crystal, symmetry, system, functional, result
titanium(III) nitride, No. 225, "S randomly substituted for N, 12.0 per 100 lattice sites, or 24% of the N sites", r2SCAN on PBEsol geometries, rough proportion of the projected density of states (PDOS) at the Fermi energy due to titanium 92 %; rough proportion of the projected density of states (PDOS) at the Fermi energy due to nitrogen 6 %; rough proportion of the projected density of states (PDOS) at the Fermi energy due to sulfur 2 %
W, Im-3m, "randomly placed Ti atoms on W sites, 3.0 per 100 lattice sites", r2SCAN on PBEsol geometries, rough proportion of the projected density of states (PDOS) at the Fermi energy due to tungsten 97 %; rough proportion of the projected density of states (PDOS) at the Fermi energy due to titanium 3 %